a-InZnO (In:Zn = 1:3), O atom (bonded to 4 Zn; 3.66 Å from the defect) at an O vacancy holding two H (charge +2; as one H on metal and a hydroxyl; the missing O was bonded to 1 In and 3 Zn; nearest metals In at 1.9 Å, Zn at 2.2 Å, Zn at 2.2 Å, Zn at 2.3 Å and In at 3.3 Å) / r²SCAN (remark: such values missed their lab check; a learned potential made the glass) / electric quadrupole coupling constant C_Q of the O-17 nucleus 1.48 MHz / EFG asymmetry parameter η 0.51
tetragonal P4mm PbTiO3 (001) grown on a SrO-terminated SrRuO3(001) bottom electrode and capped with a Pd(001) top electrode, in short circuit, 17 cation planes thick, ending in TiO2, cubic perovskite SrRuO3 and fcc Pd strained to fit the film, abrupt single-domain model, polarized toward the top interface / r2SCAN+rVV10 (remark: not checked against measurements; a band edge is near the Fermi level in r2SCAN+rVV10, so carriers may spill into the film) / out-of-plane polarisation at the film centre normalised to the bulk value 47 %
the gas-phase reaction Mo(MeCp)(CO)(NO) + C6H5OH → MoH(OC6H5)(MeCp)(CO)(NO), second reactant: a molecular model of a phenolic hydroxyl; surface modeled: an oxidised carbon mask, or a resist / r2SCAN-D4//ωB97X-D3(BJ) (remark: not checked against measurements; the path may end in a higher isomer of the product) / enthalpy of reaction at 298 K -123.5 kJ/mol
a-InGaO (In:Ga = 1:2), In atom (neighbours O at 2.11, 2.17, 2.23, 2.27 and 2.35 Å; H at 1.85 Å; nearest metal Ga at 3.06 Å; 1.85 Å from the defect) at interstitial H (charge -1; as H on metal; nearest metals In at 1.8 Å, In at 2.0 Å, Ga at 2.7 Å, Ga at 2.9 Å and Ga at 3.0 Å) / r²SCAN (remark: such values missed their lab check, which had only other elements; a learned potential made the glass; usually not the lowest form at this charge) / quadrupole coupling constant C_Q of ¹¹⁵In 275 MHz / EFG asymmetry parameter η 0.69